compound & system & theory & remark & result \\
\hline
Rh(CO)₄ adsorbed on CO-precovered Rh(111) with 4.0 CO per nm² & cell cross-section 1.01 nm^2 & rev-vdW-DF2 & this method missed its lab check on clean surfaces; a ligand is bound by another atom than usual & formation energy (against Rh(s), CH4(g), H2O(g) and H2(g)) 4.78 eV; change in adsorption energy from the clean surface (positive if weaker) 0.15 eV \\
ZnO(101̄0) (wurtzite, P6_3mc, bare surface) & reaction Zn* + 2 HCl(g) + PMe3(g) → Zn vacancy holding 2 H + ZnCl2(PMe3)(g) at a top Zn atom (originally bonded to 3 O), 1.34 nm^2 surface supercell & ωB97M-V//r2SCAN+rVV10 & not checked against measurements & overall reaction energy per atom removed -2.26 eV \\